amorphous In-Zn oxide (In:Zn = 1:2), Zn atom (bonded to 4 O at 1.94 to 2.17 Å), defect-free, quenched sample 3 by r²SCAN (remark: such values missed their lab check; a learned potential made the glass) => C_Q (e²qQ/h) of ⁶⁷Zn 22.2 MHz, η (EFG) 0.78
amorphous oxide of In and Ga in the atomic ratio 1:1, O atom (bonded to 1 In and 2 Ga; to 2 In and 2 Ga without the defect; 3.15 Å from the defect) at interstitial H (charge +1; as a hydroxyl; nearest metals Ga at 2.3 Å, Ga at 2.5 Å, In at 2.7 Å, In at 2.8 Å and Ga at 3.3 Å) by r²SCAN (remark: not checked against measurements; a learned potential made the glass; includes a lasting rearrangement of the glass; without the cell's charged background, about 0.2 eV higher per unit of positive charge; with the core hole its sign may differ) => initial-state contribution to the O 1s binding energy shift from the average over O atoms in the defect-free film -0.35 eV, O 1s binding energy shift in the initial-state approximation, relative to the same atom without the defect -0.25 eV
gallium nitride, (Mn_{Ga}–As_{N}) defect complex, charge 0, spin 2, about C3v symmetry, nucleus: Mn with 3 N at 1.99 to 2.00 Å and 1 As at 2.31 Å, part of the defect and with the most spin by PBEsol on HSE06 geometries (remark: transition-metal guests' couplings missed their lab check; the orbital term is left out, and may be large) => isotropic hyperfine constant a of ⁵⁵Mn -78.0 MHz, ⁵⁵Mn anisotropic hyperfine coupling b (A∥ = a + 2b) -25.2 MHz
aluminum nitride, (V_{Al}–Hf_{Al}) defect complex, charge +1, spin 3/2, about Cs symmetry, nucleus: Al with 4 N at 1.85 to 1.89 Å, 3.82 Å from the atom with the most spin, mean of 2 alike by PBEsol on HSE06 geometries (remark: the ground state is unsure; the isotropic part lacks core polarization) => a_iso(²⁷Al) -7.20 MHz, ²⁷Al anisotropic hyperfine constant b (A∥ = a + 2b) 0.41 MHz
antiparallel bilayer of Bi2SeTe2 in AbCaB BaCbA stacking, stacking listed bottom to top, anions in uppercase by rev-vdW-DF2 (remark: not checked against measurements; sensitive to the choice of valence shells) => energy relative to AbCaB CbAcB stacking 132.90 meV per unit cell, d_int (distance between the layers' facing atomic planes) 3.908 angstrom
F absorbed interstitially just under the Si-terminated TaSi2(10-12) surface, adsorbate density 9.8 F nm⁻² (10/cell), lowest-energy position of the weakest-bound atom for depths from 2.15 to 4.3 Å, remaining adsorbates on the surface by rev-vdW-DF2 (remark: this method missed its lab check on pure metals; the layer reconstructs the surface, and other reconstructions may be lower; metastable, as a structure with a displaced host atom lies lower; reference state: metastable, as a structure with a displaced host atom lies lower) => energy relative to the F adatom 3.23 eV
β-ZrF4(100) with one added ZrF4 unit, reaction Zr(CF3COO)2* + 2 F* → ZrF2(CF3COO)2(g) at the added Zr atom (originally bonded to 6 F), cell area 1.54 nm² by ωB97M-V//r²SCAN+rVV10 (remark: not checked against measurements) => ΔE_des of the etch product 3.55 eV
clean (0001) surface of ruthenium, band of the symmetric Ru-C stretch of CH2 bonded to C and three Ru (mixed with the skeletal bend at Ru bonded to C and 9 Ru; one mode per cell) at the reacting site before the step ZnEt* → Zn* + Et* (earlier: ZnEt2 dissociates at its bond to Et), simulation cell of 1.0 nm² by GGA-PBEsol => mean length of the bonds involved in the stretch 2.170 angstrom
F in fcc Ir: grain-boundary diffusion, Σ9 (114)[1-10] symmetric tilt by r²SCAN (remark: this method missed its lab check) => solute segregation energy from the preferred site in bulk iridium (negative for binding) -1.66 eV
the aqueous oxidation of the In-As bond of In(OH)2(H2O)-AsH2 (a cluster model of InAs) by H2O2 with H3O⁺, 3 further explicit waters, etchant at 1 mol/L, its parts already together, an alternative to the lowest path found, multistep oxidation by ωB97M-V/C-PCM//B3LYP-D4 (remark: this method missed its lab check; the vibrations don't confirm a saddle; probably too high, as this functional overestimates saddles with a long O-O bond; the metal has fewer neighbors than in many solids, so may react far more easily than its film; the metal may hold too few waters; ωB97M-V's barriers on metals are below measured ones) => ΔG‡ at 25 °C (maximum rise in G from the reactants or any prior minimum) 114.2 kJ mol⁻¹
SnF4(001), reaction Sn(C2H5)2* + F* + Zn(C2H5)2(g) → Sn(C2H5)3* + ZnF(C2H5)(g) at a top Sn atom (originally bonded to 6 F), 1.65 nm² cell by r²SCAN+rVV10 (remark: not checked against measurements; a state may be metastable) => ligand-uptake reaction energy 0.84 eV
α-cristobalite SiO2(101) slab with single (Q3) silanols at a coverage of 4.9 nm⁻², O atom (in C10H10O3Sc; bonded to C and O; accepting an H bond from O; one of 2 alike) of the adsorbed product of the step O-Sc(C5H5)2* + O3 → O-Sc(C5H5)(C5H5O3)* (earlier: ScCp3 binds at O-H and loses Cp as CpH), surface coverage 0.61 nm⁻² by r²SCAN on r²SCAN+rVV10 geometries (remark: the product may have lower forms; less sure, as electrons probably drifted into a level that the hole pulls down) => Bader charge on core-ionised O, counting the hole's positive charge -0.33 e, extra electrons in the adsorbate's Bader volumes with the core hole relative to the ground state (overestimate of charge transfer) 0.11
hydroxylated monoclinic HfO2(-111), with 2.3 terminal OH and 2.3 bridging OH per nm², C atom (in C10H24N3W; bonded to 3 H and C; 2.3 Å above the adsorbate-free surface's top heavy atom; one of 3 alike) of the adsorbed product of the step O-H* + W(NtBu)2(NMe2)2 → O-W(NtBu)2(NMe2)* + HNMe2, coverage 0.76 per nm² by r²SCAN ΔSCF on r²SCAN+rVV10 geometries (remark: its lab check passed, but had no case like this; the product may have lower forms) => C 1s binding energy (referenced to the vacuum level of the adsorbate-free surface, calibrated to one measured line) 289.31 eV
rearranged form of fluorinated α-Al2O3(1-102), with terminal F and bridging F, after replacing 3.3 O per nm² by 2 F each, reaction O(surface) + 2 HF(g) → 2 F(surface) + H2O(g), 1.22 nm² cell by RPBE//r²SCAN+rVV10 (remark: not checked against measurements; a rebuilt layer, which a real surface needn't reach) => mean energy of reaction for building up this coverage from zero -1.24 eV, mean reaction energy between 2.5 nm⁻² and this coverage -1.07 eV
amorphous oxide of In and Ga in the atomic ratio 1:5, O atom (bonded to 1 In and 2 Ga at 1.80 to 2.17 Å), sample 4, generated by quenching, no defect introduced by r²SCAN (remark: such values missed their lab check; a learned potential made the glass) => ¹⁷O NMR quadrupolar coupling parameter C_Q -4.60 MHz, η (EFG) 0.85
indium phosphide, (V_{P}–S_{P}) defect complex, charge +1, spin 1/2, about C1 symmetry, nucleus: P with 4 In at 2.54 to 2.56 Å, 2.56 Å from the atom with the most spin by HSE (remark: this charge is never the stable one) => ∫(ρ↑ − ρ↓) dV over the atom's Voronoi cell 0.077 electrons, s-orbital spin population in the atom's PAW sphere 0.007 electrons, p-orbital spin population in the atom's PAW sphere 0.036 electrons, atomic d spin population ρ_d (PAW sphere) 0.001 electrons
3C-SiC(001) (2×1), H-covered apart from the site, reaction SiCl2(g) + CH3* → CH2(SiHCl2)* (insertion in a surface bond) at a surface Si atom, Si-H at a neighbouring site, 1.52 nm² periodic surface cell by r²SCAN+rVV10 => ZPE correction to the activation barrier, relative to the adsorbed state -0.11 eV, zero-point energy correction to the transition-state energy relative to the separated reactants -0.08 eV, change in the pre-reaction adsorption energy on including ZPE 0.03 eV, zero-point energy correction to the reaction energy from the separated reactants to the product 0.01 eV
RuSi (Pm-3m), Br trapped at a vacancy of Si, Br next to 8 Ru and 6 Si by r²SCAN => Br LVM energy (lowest of 3 modes, fixed host) 21 meV, Br vibrational energy ħω (middle of three modes, frozen host lattice) 21 meV, vibrational quantum hν of Br in a rigid host (stiffest of three modes) 21 meV
reaction Co(tmeda)Cl* + Al(C2H5)3Cl* → Co(tmeda)(C2H5)Cl* + Al(C2H5)2Cl* on Al/Co-terminated CoAl(110), tmeda: tetramethylethylenediamine by harmonic transition-state theory on rev-vdW-DF2 (remark: this method missed its lab check on barriers; the program warned about an electronic state; only an estimate, as no saddle converged) => log10 of the forward rate constant in s⁻¹ at 200 °C, per site at unit coverages -10.5, log10 of the forward rate constant in s⁻¹ at 300 °C, per site at unit coverages -6.4, log10 of the forward rate constant in s⁻¹ at 400 °C, per site at unit coverages -3.5, log₁₀(k_−1/s⁻¹), reverse step, per site with θ = 1 for each reacting adsorbate, T = 300 °C -5.1
the reaction HI* → H* + I* on Al/Rh-terminated RhAl(110) precovered with 7.9 P per nm², 1.01 nm² cell by rev-vdW-DF2 (remark: this method missed its lab check on clean surfaces' barriers; the surface itself rearranges; the layer rearranges into a lower form than its reference; the layer has a lower arrangement that the search missed; the search may have missed a lower arrangement of the layer; the products may have a lower form, or attract; no saddle, as the path falls straight to the products; a reactant or product has no intact minimum) => highest energy on the proposed pathway, referenced to products adsorbed on separate slabs 0.44 eV
amorphous Ga2O3 network, reaction Ga-O + H2S → Ga-SH + H-O of one molecule with one Ga-O bond, single 1.91 Å bond picked for low TS energy, attacked Ga 5-fold coordinated by O, leaving O 3-fold coordinated by Ga with its other bonds at 120° and 121° to this one by rev-vdW-DF2 on r²SCAN+rVV10 geometries (remark: the same calculation in r2SCAN+rVV10 missed its lab check on reaction energies; a learned potential made the glass; other bonds change too; the search is unsure in glasses with a metal; the attacked bond doesn't fully break) => reaction energy relative to the gas-phase molecule and the pristine glass (negative = exothermic) 0.57 eV
beta-silicon nitride, (P_{Si}–Ge_{Si}) defect complex, overall spin moment 0 μB when the defect charge is +1, 1 μB when it is 0 by DD-r²SCAN (remark: one charge is never the lowest (negative U); such values missed their lab check) => E_em for electron capture at q = +1 (vertical, if radiative) 0.56 eV, E_abs for electron photoemission to the conduction band from q = 0 (vertical) 3.43 eV, vertical emission energy for radiative capture of a hole by the defect in charge state 0 3.52 eV, E_abs for hole photoemission to the valence band from q = +1 (vertical) 6.39 eV
near-interface Ga dangling bond (3 × N back bonds) with OH added, SiO2 on polar Al0.25Ga0.75N faces, in Al0.25Ga0.75N, 0.6 Å from the metal-polar Al0.25Ga0.75N(0001)/SiO2 interface (no. 1) by HISS (remark: one site in one model; a lower structure may be missing; the passivant also bonds to other atoms; the same calculation in HSE06 missed its lab check) => E_t − E_v (+2/0), Al0.25Ga0.75N 0.42 eV
amorphous mixed oxide of indium, gallium and zinc in the atomic proportions 5:1:6, O atom (bonded to 3 In and 1 Zn; 3.03 Å from the defect) at interstitial H (charge -1; as H on metal; nearest metals In at 1.9 Å, In at 2.1 Å, Zn at 2.7 Å, Zn at 2.9 Å and In at 3.1 Å) by r²SCAN (remark: such values missed their lab check; a learned potential made the glass; usually not the lowest form at this charge; the sign means little, as η is near 1) => ¹⁷O NMR quadrupolar coupling parameter C_Q -3.62 MHz, η (EFG) 0.97
diffusion of the substitutional Zr–Al-vacancy pair along the Σ3 (112)[1-10] STGB of CsCl-type IrAl by RPBE (remark: not checked against measurements) => E_seg relative to the same defect in bulk IrAl (negative = bound) -0.67 eV
hexagonal lanthanum oxide, Cu_{La} defect, charge +1, spin 1/2, about C1 symmetry, nucleus: La with 7 O at 2.26 to 2.80 Å, 2.75 Å from the atom with the most spin by HSE (remark: a lower, rearranged state exists; the isotropic part lacks core polarization) => eigenvalue of the ¹³⁹La hyperfine interaction tensor with the smallest absolute value -10.9 MHz, ¹³⁹La A-tensor principal component (intermediate in magnitude) -12.6 MHz, largest-magnitude principal value of the ¹³⁹La hyperfine tensor -16.3 MHz
amorphous Ga-Zn oxide (Ga:Zn = 5:1), Zn atom (neighbours O at 1.93, 1.99, 2.00, 2.18 and 2.33 Å; nearest metal Ga at 2.97 Å; 5.13 Å from the defect) at an O vacancy (charge +1; the missing O was bonded to 3 Ga; nearest metals Ga at 1.9 Å, Ga at 2.1 Å, Ga at 2.9 Å, Ga at 3.0 Å and Zn at 3.5 Å) by r²SCAN (remark: not checked against measurements; a learned potential made the glass; the isotropic part lacks core polarization; this form is never the stable one in HSE06) => isotropic ⁶⁷Zn hyperfine coupling constant 13.4 MHz, principal ⁶⁷Zn hyperfine coupling constant of smallest magnitude 12.6 MHz, ⁶⁷Zn HFC tensor principal value of intermediate magnitude 12.8 MHz, largest-magnitude principal value of the ⁶⁷Zn hyperfine tensor 14.7 MHz
an O vacancy near the interface of Si4O5N2 on Si(001), 0.8 Å into the amorphous Si4O5N2 from interface 1, total charge 0, reaction: among the atoms of Si-Si + HF, a step that breaks F-H and forms Si-F and Si-H by r²SCAN (remark: one path at one site in one model; a more direct path may be much lower; an end point may not be fully relaxed; may include a change elsewhere in the stack; more than one step, with one saddle converged; the path dips below its end; the products have a lower arrangement; only H's modes are counted; not checked against measurements) => zero-point energy correction to the forward activation energy, with hydrogen -0.052 eV, ZPE correction to the forward barrier (D) -0.037 eV, zero-point contribution to the barrier of the back reaction with hydrogen -0.014 eV, change in reverse barrier height due to zero-point energy, D case -0.010 eV, ZPE correction to the reaction energy (H) -0.038 eV, ZPE correction to ΔE_rxn with D in place of H -0.027 eV
the aqueous cleavage of the Cd-Te bond of Cd(OH)(H2O)2-TeH (a cluster model of CdTe) by H3PO4, 3 further explicit waters, etchant at 1 mol/L, a path on which the metal first binds the new group by PBE0-D3(BJ)/SMD//B3LYP-D4 (remark: this method missed its lab check; the metal has fewer neighbors than in many solids, so may react far more easily than its film; the metal may hold too few waters; ωB97M-V's barriers on metals are below measured ones) => ΔG‡ at 25 °C (maximum rise in G from the reactants or any prior minimum) 69.4 kJ mol⁻¹, log10 of the pseudo-first-order Eyring rate constant per bond in s⁻¹ at 25 °C and 1 mol/L etchant 0.6
amorphous oxide of Ga and Zn in the atomic ratio 1:5, Ga atom (bonded to 5 O; 2.62 Å from the defect) at interstitial H (charge -1; as H on metal; nearest metals Zn at 1.6 Å, Ga at 2.6 Å, Zn at 2.7 Å, Zn at 3.0 Å and Ga at 3.0 Å) by r²SCAN (remark: not checked against measurements; a learned potential made the glass; usually not the lowest form at this charge; includes a lasting rearrangement of the glass; without the cell's charged background, about 0.2 eV higher per unit of positive charge; with the core hole its sign may differ) => initial-state contribution to the Ga 1s binding energy shift from the average over Ga atoms in the defect-free film -0.12 eV, Ga 1s binding energy shift in the initial-state approximation, relative to the same atom without the defect -0.07 eV
reactant-side complex (gas-phase protolysis, HfF4 + PH3 → Hf(PH2)F3 + HF), spin singlet by ωB97M-V//ωB97X-D3(BJ) (remark: not checked against measurements) => enthalpy change from the free reactants at 298 K -39.1 kJ mol⁻¹
amorphous mixed oxide of indium, gallium and zinc in the atomic proportions 1:3:6, Zn atom (bonded to 4 O at 1.93 to 2.09 Å), sample 5, generated by quenching, no defect introduced by HSE06 on r²SCAN geometries (remark: such values missed their lab check; a learned potential made the glass) => C_Q (e²qQ/h) of ⁶⁷Zn 14.2 MHz